According to r2SCAN meta-GGA, a neutral Ca vacancy in CaSnO3 (R-3) (Ca-rich) has a formation energy of 10.21 eV.
According to r²SCAN with HSE06 band edges, a Ni atom occupying a Ta lattice site in Ta4Na2O11 (R-3c) (18e Wyckoff site, (x, y, z) = (0.36, 0, 0.25)) (remark: further charges may be stable) has a (3+/2+) charge transition level above the VBM of 0.22 eV, a (3+/2+) charge transition level below the CBM of 4.80 eV, a (2+/1+) charge transition level above the VBM of 0.95 eV, a (2+/1+) charge transition level below the CBM of 4.06 eV, a (1+/1-) charge transition level above the VBM of 1.25 eV and a (1+/1-) charge transition level below the CBM of 3.76 eV.
According to r²SCAN+rVV10, the (110) surface of AlSb (F-43m) (ending in AlSb over AlSb) has an empty surface state depth below E_C of 0.54 eV and a direction-averaged surface stress (tensile positive) of 0.6 N/m.
According to r2SCAN meta-GGA, Ag3F5 (C2/m) has an Ag–F nearest-neighbor distance of 2.07 angstrom.